First-principles data

Within the spin-polarised Bethe-Salpeter equation (on G0W0's levels from HSE06), Sr2NiTeO6 (I4/m) is found to have an energy of the lowest d-d exciton by the Bethe-Salpeter equation of 0.41 eV.

double perovskite CuO6Sr2Te was studied in the spin-polarised Bethe-Salpeter equation (on G0W0's levels from HSE06), where its energy of the lowest d-d exciton by the Bethe-Salpeter equation equals 1.17 eV.

NaCu(SO$_{4}$)F (C2/c, No. 15) was studied in the spin-polarised Bethe-Salpeter equation (on G0W0's levels from HSE06), where its energy of the lowest d-d exciton by the Bethe-Salpeter equation equals 0.62 eV.

double perovskite Ba$_{2}$NiMoO$_{6}$ was studied in the spin-polarised Bethe-Salpeter equation (on G0W0's levels from HSE06), where its energy of the lowest d-d exciton by the Bethe-Salpeter equation equals 1.12 eV.

NaCrGe$_{2}$O$_{6}$ (C2/c, No. 15) was studied in the spin-polarised Bethe-Salpeter equation (on G0W0's levels from HSE06), where its energy of the lowest d-d exciton by the Bethe-Salpeter equation equals 1.77 eV.

Na2MnO3 (C2/m) was studied in the spin-polarised Bethe-Salpeter equation (on G0W0's levels from HSE06), where its energy of the lowest d-d exciton by the Bethe-Salpeter equation equals 2.51 eV.

calcite-type NiCO$_{3}$ was studied in the spin-polarised Bethe-Salpeter equation (on G0W0's levels from HSE06), where its energy of the lowest d-d exciton by the Bethe-Salpeter equation equals 0.79 eV.

CaCu$_{3}$Sn$_{4}$O$_{12}$ (Im$\bar{3}$, No. 204) was studied in the spin-polarised Bethe-Salpeter equation (on G0W0's levels from HSE06), where its energy of the lowest d-d exciton by the Bethe-Salpeter equation equals 1.40 eV.

Within the spin-polarised Bethe-Salpeter equation (on G0W0's levels from HSE06), Ca$_{2}$NiWO$_{6}$ (Fm$\bar{3}$m, No. 225) is found to have an energy of the lowest d-d exciton by the Bethe-Salpeter equation of 1.71 eV.

Sr$_{2}$NiWO$_{6}$ (I4/m, No. 87) was studied in the spin-polarised Bethe-Salpeter equation (on G0W0's levels from HSE06), where its energy of the lowest d-d exciton by the Bethe-Salpeter equation equals 1.41 eV.